At the r2SCAN+rVV10 level, a single Mo adatom on the Cu(111) surface alloy with 25 at.% W in the outermost layer (remark: not checked against measurements; the adatom is metastable, as it's lower once it enters or rearranges the surface; it may sink or react before it hops; functionals disagree on its spin; the added element's arrangement is assumed) shows a surface exchange barrier of 0.667 eV.
According to RPBE, a lone Ag adatom on a coherently strained 2 ML Ag overlayer on W(110) (remark: not checked against measurements; a lower route may have been missed; the added element's arrangement is assumed) has a surface exchange barrier of 0.523 eV.
According to r2SCAN+rVV10, a single adsorbed Al atom on Al(111) surface-alloyed with Zn to 25% of the top layer (remark: not checked against measurements; a lower route may have been missed; the added element's arrangement is assumed) has a surface exchange barrier of 0.366 eV.
According to r2SCAN+rVV10, a single adsorbed Co atom on Co(0001) surface-alloyed with Ge to 25% of the top layer (remark: not checked against measurements; the added element's arrangement is assumed) has a surface exchange barrier of 0.828 eV.
According to r2SCAN+rVV10, a single Mo adatom on the Ru(0001) surface alloy with 25 at.% Bi in the outermost layer (remark: not checked against measurements; the adatom is metastable, as it's lower once it enters or rearranges the surface; the program warned about an electronic state; the slab's magnetism may be an artefact; the clean slab's structure differs between functionals; the added element's arrangement is assumed) has a surface exchange barrier of 0.853 eV.
According to r2SCAN+rVV10, Co_1 on Ir(100) (remark: this method missed its lab check on barriers; the program warned about an electronic state) has a surface exchange barrier of 1.445 eV.
According to r2SCAN+rVV10, a single W adatom on the Ta(110) surface alloy with 25 at.% Sn in the outermost layer (remark: not checked against measurements; the added element's arrangement is assumed) has a surface exchange barrier of 0.984 eV.